DFT results

## hexagonal Sn2Se (No. 194)
PET-MAD-S 1.6 (machine-learned potential) results
elastic tensor component C44: 11.82 GPa
polycrystalline Poisson's ratio ν (Hill average): 0.384
longitudinal wave velocity of the polycrystalline aggregate: 3.051 km/s
vt (polycrystal): 1.324 km/s
Debye temperature ΘD from the average sound velocity: 149.0 K

## MnNi3Pt (I4mm), on the lattice of MnNi3Co
HSE results
calculated bandgap energy: 0.00 eV

## ThPb (R-3m)
HSE results
remark: doubtful: it includes the strain energy of another functional's geometry
energy relative to the P4/mmm phase: 141.6 meV/atom

## monoclinic C5RuSe5 (No. 15), at 8 GPa
r2SCAN+rVV10+SOC results
electron band mass: 0.67 m₀

## orthorhombic PdNiSe2 (No. 58)
MS-B86bl results
enthalpy of formation: -0.17 eV per atom

## NaAlSe2 (I-42d), -0.8% uniaxial strain along [110]
PET-OMat-S+D3(BJ) (machine-learned potential) results
remark: doubtful: it relaxed to a cell whose proportions differ from the given one's by over 8%
ΔE vs. the undeformed cell: -0.257 meV/atom
uniaxial stress σ (positive in tension): 0.341 GPa

## monoclinic AlScCdS2Te2 (No. 5)
r²SCAN results
theoretical density: 3.975 g/cm³
nearest-neighbor distance averaged over all atoms: 2.436 Å
a-axis lattice constant: 8.625 Å
cell length b: 10.95 Å
unit cell dimension c: 6.119 Å
β angle of the conventional unit cell: 133.3 °

## tetragonal Co4Y2Si3P (No. 99), -1% uniaxial strain along [110]
r²SCAN results
net spin moment: 0.12 Bohr magnetons per atom

## orthorhombic GaTaO4 (gallium tantalate) (No. 65)
HSE results
a-axis lattice constant: 6.464 Å
cell length b: 6.685 Å
unit cell dimension c: 3.023 Å
theoretical density: 8.000 g/cm³
nearest-neighbor distance averaged over all atoms: 1.974 Å

## SrRuSn3 (I4mm)
r²SCAN results
enthalpy of formation: -0.37 eV per atom

## Sc4Ag2CuAl (R-3m)
r²SCAN results
bulk modulus B0: 89 GPa

## Al2SeS (P2/m)
r²SCAN results
electron band mass: 1.17 m₀

## hexagonal TaN (tantalum nitride) (No. 189), +1.2% shear strain between [1-100] and [11-20]
PET-OMAD-S (machine-learned potential) results
ΔE vs. the undeformed cell: 0.796 meV/atom
shear stress σs: 1.819 GPa

## orthorhombic Ba3SiSe (No. 74)
DFT-LDA results
enthalpy of formation: -0.98 eV per atom

## SnMgSSe, sheet, +2.25% biaxial strain in its plane
vdW-DF-cx results
remark: without LO-TO splitting
highest optical phonon frequency at Γ: 400 cm⁻¹

## Ta2Co7 (C2/m), on the lattice of Hf2Co7
r²SCAN results
DOS within ~0.2 eV of EF: 0.943 states/eV per atom
spin polarization near the Fermi level: -43.90 %
maximum atom-resolved spin moment: 1.808 Bohr magnetons

## SnPd2Te3Se3 (P3m1)
DFT-LDA results
DOS within ~0.2 eV of EF: 0.510 states/eV per atom

## tetragonal HfCrF6 (No. 139), spins alternating (001) planes
r²SCAN results
maximum atom-resolved spin moment: 3.760 Bohr magnetons
total energy with respect to the ferromagnetically initialized calculation: -0.81 meV per Cr atom

## cubic Cu7Rh (No. 225)
GFN1-xTB (tight binding) results
Hill-averaged shear modulus GH: 24.69 GPa
Young's modulus E in the Hill approximation: 67.68 GPa
elastic tensor component C11: 105.9 GPa
elastic tensor component C12: 77.62 GPa
elastic tensor component C44: 35.88 GPa
polycrystalline Poisson's ratio ν (Hill average): 0.370

## monoclinic Sn4H8N2S2 (No. 15)
r2SCAN+rVV10+SOC results
average volume per atom: 16.3 A^3/atom

## monoclinic Y6As2Sb3Bi (No. 12), -1.5% biaxial strain in the (001) plane
r²SCAN results
distance from arsenic to the furthest atom in its first coordination sphere: 2.974 Å
strain perpendicular to the (001) plane: 1.096 %

## cubic BiSnCaBaO6 (No. 216)
WC results
DOS within ~0.2 eV of EF: 0.107 states/eV per atom

## rhombohedral ordered InP0.75As0.25 (No. 160)
HSE results
calculated minimum direct band gap: 0.998 eV
hole effective mass (harmonic mean over directions): 0.162 m₀

## monoclinic ZnOsSr2O6 (No. 12)
SOGGA results
net spin moment: 0.20 Bohr magnetons per atom